Compound; Space group; Theory; Energy of formation [eV per atom]
W2HfS6; P3m1; PBE+D3(BJ); -1.1